First-principles data

Within r2SCAN molecular dynamics, the recoil ejection of AlCl from the surface of initially clean Al(111) surface with Cl at a coverage of 14.5 × 10¹⁴ cm⁻² (kick along the outward normal to the group fragment of 1 Al and 1 Cl as a whole with ligands that it shared with its neighbours, which has 8 Al-Al and 1 Cl-Al bonds to the surface and whose Al lies 5.68 Å below the highest atom, 0.83 nm² cell at 0 K, one trajectory after a recoil of 11.31 eV, the departing fragment being the kicked atoms with any ligands that hung on them, less any that have broken away) is found to have a normal-component kinetic energy of the leaving fragment at 114.27 fs of 0.46 eV, a normal-component kinetic energy of the leaving fragment at 183.5 fs of 0.15 eV, a normal-component kinetic energy of the leaving fragment at 231.84 fs of 0.69 eV, a normal-component kinetic energy of the leaving fragment at 266.79 fs of 0.48 eV, a normal-component kinetic energy of the leaving fragment at 305.74 fs of 0.60 eV and a normal-component kinetic energy of the leaving fragment at 344.7 fs of 0.66 eV.

An O atom (bonded to 4 In; 3.77 Å from the defect) at interstitial H (charge +1; as a hydroxyl; nearest metals Ga at 2.4 Å, In at 2.8 Å, Ga at 2.8 Å, In at 3.0 Å and Ga at 3.1 Å) in amorphous In-Ga oxide (In:Ga = 1:2) was studied in DFT (r2SCAN) (remark: not checked against measurements; a learned potential made the glass; without the cell's charged background, about 0.2 eV higher per unit of positive charge; with the core hole its sign may differ), where its initial-state ΔBE(O 1s) vs. the O mean in the defect-free film equals 0.37 eV and its O 1s BE shift (initial state only, same atom, defective minus pristine) equals 0.01 eV.

An O atom (neighbours Zn at 1.92 Å (which has 3 O), Ga at 2.00 Å (4 O), Zn at 2.10 Å (5 O), In at 2.11 Å (4 O); 2.46 Å from the defect) at an O vacancy holding one H (charge +1; as H on metal; the missing O was bonded to 1 In, 1 Ga and 1 Zn; nearest metals Ga at 1.8 Å, Zn at 2.3 Å, In at 2.6 Å, Ga at 3.2 Å and Zn at 3.3 Å) in amorphous indium gallium zinc oxide with an atomic ratio of In:Ga:Zn = 1:2:1 was studied in LAK ΔSCF on r2SCAN geometries (remark: not checked against measurements; a learned potential made the glass; without the cell's charged background, about 0.2 eV higher per unit of positive charge), where its O 1s BE shift vs. mean O BE of the defect-free film equals 0.61 eV.

V_O in a-Al-Sn-Zn-O (Al:Sn:Zn = 1:2:4) (mean over 4 sites with 1 Sn + 3 Zn around the O site, Fermi level at the conduction band minimum, against ½O2) was studied in hybrid DFT (HSE06) (remark: a learned potential made the glass; not checked against measurements), where its formation energy at charge 0 equals 3.45 eV.

A C atom (bonded to 3 H and O) of intact adsorbed MeOH on chlorinated rutile TiO2(110), with 2.6 terminal Cl and 2.6 bridging Cl per nm² (coverage 0.87 per nm²) was studied in r2SCAN ΔSCF on r2SCAN+rVV10 geometries (remark: its lab check passed, but had no case like this), where its C 1s core ionization energy (relative to the vacuum level of the surface with no adsorbate, calibrated using one experimental peak) equals 292.61 eV.

An O atom (bonded to 4 In; 3.87 Å from the defect) at interstitial H (charge +1; as a hydroxyl; nearest metals Ga at 2.5 Å, Ga at 2.6 Å, Ga at 2.6 Å, Zn at 2.7 Å and In at 2.8 Å) in amorphous indium gallium zinc oxide with an atomic ratio of In:Ga:Zn = 2:3:1 was studied in HSE06 on r2SCAN geometries (remark: such values missed their lab check; a learned potential made the glass), where its ¹⁷O quadrupolar coupling constant C_Q equals -1.73 MHz.

A Ti-on-Hf substitution (Ti_Hf) in hafnon (HfSiO4) (charge +1, spin 1/2, about C1 symmetry) was studied in hybrid DFT (HSE06), where its spin population summed over all Hf atoms equals -0.01 electrons, its spin population summed over all O atoms equals 1.03 electrons, its spin population summed over all Si atoms equals -0.01 electrons and its spin population summed over all Ti atoms equals -0.01 electrons.

Within DFT (r2SCAN), the hcp Ru (21-31) twin grain boundary with Cl solute atoms (1.07 solute atoms per nm²) (remark: this method missed its lab check) is found to have a most negative segregation energy among the sites, from the most stable site in bulk Ru (negative = attractive) of -2.43 eV.

the GeH2(GeH3)-H germanium model cluster with its Ge-H bond oxidized by H2O2 + HCl in aqueous solution (3 further explicit waters, etchant at 1 mol/L, its parts already together, one-step oxidation) was studied in ωB97M-V/C-PCM//B3LYP-D4 (remark: this method missed its lab check; B3LYP-D4 and ωB97M-V disagree, so the saddle may be misplaced; probably too high, as this functional overestimates saddles with a long O-O bond; ωB97M-V's barriers for Ge and SiGe are far above those from measured etch rates), where its ΔG‡ at 25 °C (maximum rise in G from the reactants or any prior minimum) equals 136.5 kJ mol⁻¹ and its log10 of the pseudo-first-order Eyring rate constant per bond in s⁻¹ at 25 °C and 1 mol/L preassociated etchant equals -11.1.

a substitutional chlorine impurity (Cl_O) in low-density (5.53 g cm⁻³) amorphous InGaZnO4 (at an O site originally bonded to Ga at 1.86 Å, Zn at 1.94 Å, In at 2.32 Å, In at 2.40 Å) was studied in DD-PBE0 (remark: a learned potential made the glass; not checked against measurements; one site in one model; one of its charges may have a lower form; the ion has left its site, so it's more like an interstitial near a neutral vacancy; includes a lasting rearrangement of the glass; a lower form of another sort isn't counted), where its (-/+) charge transition level below the CBM equals 0.19 eV.

a free-standing (101) film of 6 cation layers cut from tetragonal (P42/nmc) ZrO2 (indexed on a 3.6 × 3.6 × 5.2 Å cell, bare, doped with 1 Be for Zr and 1 O vacancy per 45 Å² cell, dopants in the outermost cation layer) was studied in LDA on r2SCAN+rVV10 geometries (remark: the same calculation in r2SCAN+rVV10 missed its lab check; the doped film is only metastable with the dopants in the middle), where its E_seg(Be) vs. slab center, negative means segregation is favored equals -1.581 eV per Be.

Within r2SCAN molecular dynamics, the nitrogen recoil atom in cubic BN (F-43m) (bonded to 4 B, 184-atom cell at 0 K, kicked along [0.75 0.4 1], 54° from pointing at a bonded neighbour, on a line that passes 0.9 Å from the N atom 2.4 Å ahead) is found to have a max. KE of any other atom (E_PKA = 11.9 eV) of 0.8 eV, a max. KE of any other atom (E_PKA = 17.2 eV) of 1.4 eV, a max. KE of any other atom (E_PKA = 20.6 eV) of 1.7 eV, a max. KE of any other atom (E_PKA = 24.8 eV) of 1.9 eV, a max. KE of any other atom (E_PKA = 29.7 eV) of 3.0 eV and a max. KE of any other atom (E_PKA = 32.6 eV) of 4.0 eV.